Computed values

[r2SCAN] orthorhombic Ta₂Sr₂O₇ (Cmcm), neutral vacant Sr site, 4c site (0, 0.55, 0.25), under Sr-rich conditions: formation energy before geometry optimization = 10.65 eV
[r2SCAN] monoclinic Cu₅Ba₂F₁₄ (C2/c), neutral vacant Cu site, 8f site at (0.04, 0.36, 0.64), Cu-rich conditions: formation energy before geometry optimization = 5.29 eV